Computed values

Crystal	Symmetry	Case	Method	Result
NiPd8In5	Amm2, No. 38	on the lattice of NiAg8In5	WC	calculated band gap 0.00 eV
ZnHfO3	R-3	-	MACE-MPA-0 (machine-learned potential)	volume 11.9 Å³/atom
Ni9GaGe2	I4/mmm, No. 139	I4/mmm order with 56% unlike pairs	r2SCAN	formation energy -0.27 eV/atom
RbKZnSe	F-43m, No. 216	-	AM05+U	mean electron effective mass 0.45 m_e
C6H16Al2Cl4N2	P-1, No. 2	at 1 GPa	r²SCAN+D3(BJ)	hole mass (harmonic mean over directions) 2.611 m_e
Nb2CoCu	I4/mmm, No. 139	+1.5% uniaxial strain along [110]	HSE06	density of states within about 0.2 eV of the Fermi level 0.710 states/eV per atom; energy relative to the unstrained cell 2.522 meV/atom; uniaxial stress, positive in tension 3.728 GPa
Ca6SbP5	P31m	-	r2SCAN	mean electron effective mass 0.30 m_e
TiPt2Se5Te	P3m1, No. 156	-	r²SCAN+SOC	density of states within about 0.2 eV of the Fermi level 0.210 states/eV per atom